Simulation summary

| Formula | Symmetry | System | Theory | Remark | Result |
|---|---|---|---|---|---|
| (100)-oriented monoclinic La2Rh2In3 surface | C2/m | thickness t = 9.4 Å | DFT (r2SCAN) | - | near-Fermi-level density of states (DOS, window half-width ≈ 0.2 eV) 0.720 states/eV per atom |
| (11-20)-oriented hexagonal NbPtCu surface | P-6m2 | thickness t = 8.6 Å | DFT (PBEsol) | - | near-Fermi-level density of states (DOS, window half-width ≈ 0.2 eV) 0.900 states/eV per atom |
| TiNb2C2 | C2/c | (110) surface, 4.4 Å film | DFT (PBEsol) | - | near-Fermi-level density of states (DOS, window half-width ≈ 0.2 eV) 0.436 states/eV per atom |
| (110)-oriented tetragonal Zr4Zn3Al surface | P4/mmm | thickness t = 10.8 Å | hybrid DFT (HSE06) | - | near-Fermi-level density of states (DOS, window half-width ≈ 0.2 eV) 0.732 states/eV per atom |
| LaCo2Ga5 | Immm | (100) surface, 9.9 Å film | hybrid DFT (HSE06) | - | near-Fermi-level density of states (DOS, window half-width ≈ 0.2 eV) 0.456 states/eV per atom |
| (110)-oriented cubic RuCuZn2 surface | Fm-3m | thickness t = 8.3 Å | rev-vdW-DF2 | doubtful: the average over energy may be far from the value at the Fermi level itself, and can even change the other way | near-Fermi-level density of states (DOS, window half-width ≈ 0.2 eV) 0.501 states/eV per atom |
| Ni2AlP | P21/c | (001) surface, 7.8 Å film | DFT (LDA) | - | near-Fermi-level density of states (DOS, window half-width ≈ 0.2 eV) 0.598 states/eV per atom |
| RuCuAl2 | Fm-3m | (110) surface, 10.5 Å film | hybrid DFT (HSE06) | - | near-Fermi-level density of states (DOS, window half-width ≈ 0.2 eV) 0.317 states/eV per atom |
| (001)-oriented monoclinic TiNbSi4 surface | C2/m | thickness t = 14.3 Å | DFT (r2SCAN) | - | near-Fermi-level density of states (DOS, window half-width ≈ 0.2 eV) 0.438 states/eV per atom |
| (10-10)-oriented hexagonal La2CrAl3 surface | P6_3/mmc | thickness t = 9.9 Å | DFT (r2SCAN) | - | near-Fermi-level density of states (DOS, window half-width ≈ 0.2 eV) 0.565 states/eV per atom; spin polarization ratio near the Fermi energy 16.19 %; largest local magnetic moment (spin contribution) 3.695 μB |
| (101)-oriented tetragonal Ru2IrCuAl2 surface | P4/mmm | thickness t = 8.4 Å | DFT (LDA) | - | near-Fermi-level density of states (DOS, window half-width ≈ 0.2 eV) 1.034 states/eV per atom |
| α-zirconium monosilicide | - | - | DFT (r2SCAN) | - | near-Fermi-level density of states (DOS, window half-width ≈ 0.2 eV) 0.241 states/eV per atom |
| monoclinic Hf2TaS3Te3 | Cm | - | HSE06+D3(BJ) | - | near-Fermi-level density of states (DOS, window half-width ≈ 0.2 eV) 0.312 states/eV per atom |
| (110)-oriented cubic MgNbCo2 surface | Fm-3m | thickness t = 6.3 Å | DFT (PBEsol) | - | near-Fermi-level density of states (DOS, window half-width ≈ 0.2 eV) 0.835 states/eV per atom; largest local magnetic moment (spin contribution) 0.000 μB |
| (110)-oriented tetragonal ScAg8 surface | I4/mmm | thickness t = 18.3 Å | HISS | - | near-Fermi-level density of states (DOS, window half-width ≈ 0.2 eV) 0.361 states/eV per atom |
| WFe2Al | P4/mmm | - | BLYP | - | near-Fermi-level density of states (DOS, window half-width ≈ 0.2 eV) 0.937 states/eV per atom; Fermi-surface average of vF 2.692 10⁵ m/s |
| (110)-oriented cubic Sr2Ir surface | Fm-3m | thickness t = 10.1 Å | rev-vdW-DF2 | - | near-Fermi-level density of states (DOS, window half-width ≈ 0.2 eV) 0.961 states/eV per atom |
| orthorhombic BaSr2Pd2 | Cmc2_1 | - | DFT (LDA) | - | near-Fermi-level density of states (DOS, window half-width ≈ 0.2 eV) 0.464 states/eV per atom |
| (11-20)-oriented trigonal La2Pt3PdSn2 surface | P3m1 | thickness t = 6.9 Å | AM05 | - | near-Fermi-level density of states (DOS, window half-width ≈ 0.2 eV) 0.627 states/eV per atom |
| Cu2GeSeTe2 | Imm2 | - | DFT (PBEsol) | - | near-Fermi-level density of states (DOS, window half-width ≈ 0.2 eV) 0.239 states/eV per atom |
| orthorhombic Ta2CN | Cmc2_1 | - | rev-vdW-DF2 | - | near-Fermi-level density of states (DOS, window half-width ≈ 0.2 eV) 0.518 states/eV per atom |
| (100)-oriented orthorhombic ZrCuGa surface | Pnma | thickness t = 6.5 Å | hybrid DFT (HSE06) | - | near-Fermi-level density of states (DOS, window half-width ≈ 0.2 eV) 0.570 states/eV per atom |
| (110)-oriented tetragonal Ru2GeSn surface | P4/mmm | thickness t = 6.5 Å | hybrid DFT (HSE06) | - | near-Fermi-level density of states (DOS, window half-width ≈ 0.2 eV) 0.434 states/eV per atom |
| (110)-oriented tetragonal Ti5WCo4 surface | P4/mmm | thickness t = 4.3 Å | hybrid DFT (HSE06) | doubtful | near-Fermi-level density of states (DOS, window half-width ≈ 0.2 eV) 0.564 states/eV per atom |
| AgSn4 | P4/nbm | (101) surface, 6.6 Å film | hybrid DFT (HSE06) | doubtful | near-Fermi-level density of states (DOS, window half-width ≈ 0.2 eV) 0.265 states/eV per atom |
| ruthenium monoboride | - | (11-20) film, ~7 Å thick, outermost Ru replaced by Co | DFT (r2SCAN) | - | near-Fermi-level density of states (DOS, window half-width ≈ 0.2 eV) 0.264 states/eV per atom; spin polarization ratio near the Fermi energy -10.59 %; largest local magnetic moment (spin contribution) 1.001 μB |
| HfPt8 | I4/mmm | (100) surface, 4.2 Å film | DFT (r2SCAN) | - | near-Fermi-level density of states (DOS, window half-width ≈ 0.2 eV) 1.867 states/eV per atom |
| monoclinic Hf2TaSe3Te3 | Cm | sheet, 1L | TM | - | near-Fermi-level density of states (DOS, window half-width ≈ 0.2 eV) 0.400 states/eV per atom |
| hcp Ag | P63/mmc | (10-11) surface, 10.9 Å film | BLYP | - | near-Fermi-level density of states (DOS, window half-width ≈ 0.2 eV) 0.285 states/eV per atom |
| (110)-oriented tetragonal Pt2Pd surface | I4/mmm | thickness t = 7.8 Å | DFT (r2SCAN) | - | near-Fermi-level density of states (DOS, window half-width ≈ 0.2 eV) 1.671 states/eV per atom |
| SrPdZnSn2 | - | (100) film, ~9 Å thick, indexed on the ordered crystal's axes, outermost Pd replaced by Ni | hybrid DFT (HSE06) | - | near-Fermi-level density of states (DOS, window half-width ≈ 0.2 eV) 0.398 states/eV per atom |
| Fe3Si4 | C2/m | - | MS1 | - | near-Fermi-level density of states (DOS, window half-width ≈ 0.2 eV) 0.434 states/eV per atom; spin polarization ratio near the Fermi energy -8.99 %; largest local magnetic moment (spin contribution) 1.752 μB |